{"compound": "ordered HfSi0.5Ge0.5O4", "space_group": "I-4m2", "method": "HSE06 hybrid DFT", "remark": "doubtful: it includes the strain energy of another functional's geometry", "energy of mixing from HfSiO4 and HfGeO4 in the I41/amd structure [meV/atom]": 5.944}